First-principles data

We ran HSE06-D3(BJ)//r2SCAN+rVV10 on the reaction N-H* + Sn(iPr)(NMe2)3 → N-Sn(iPr)(NMe2)2* + HNMe2 (first ligand exchange) on β-Si$_3$N$_4$(0001) with respective NH$_2$ and NH surface densities of 6.0 and 6.0 nm⁻² (in-plane supercell area of 1.50 nm²) and found that its calculated HOMO–LUMO gap of the thin slab before reaction (including surface states) is 4.14 eV, its highest occupied level of the slab relative to the vacuum level before the reaction is -4.86 eV, its position of the initial slab's lowest empty electronic state relative to E$_{vac}$ is -0.73 eV, its calculated electronic gap of the thin slab model with its surface states in the TS structure is 3.84 eV, its calculated band gap of the thin slab after the reaction step (surface states included, any gas-phase product removed) is 4.10 eV and its E$_{HOMO}$ (slab, vs. vacuum, after reaction, any gas product removed) is -4.94 eV. When the reaction O-Ge(OMe)3* + Se(SiMe3)2 → O-Ge(OMe)2(Se(SiMe3))* + SiMe3(OMe) (ligand swap with a co-reactant; following O-H* + Ge(OMe)4 → O-Ge(OMe)3* + MeOH; the grafted Ge is bonded to one O of the surface) on hydroxylated α-cristobalite SiO$_2$(101) (single silanols, 4.9 OH/nm²) (in-plane supercell area of 1.63 nm²) is calculated with HSE06-D3(BJ)//r2SCAN+rVV10, the calculated HOMO–LUMO gap of the thin slab before reaction (including surface states) is 7.11 eV, the highest occupied level of the slab relative to the vacuum level before the reaction is -8.29 eV, the position of the initial slab's lowest empty electronic state relative to E$_{vac}$ is -1.18 eV, the calculated electronic gap of the thin slab model with its surface states in the TS structure is 5.25 eV, the calculated band gap of the thin slab after the reaction step (surface states included, any gas-phase product removed) is 5.52 eV and the E$_{HOMO}$ (slab, vs. vacuum, after reaction, any gas product removed) is -6.81 eV.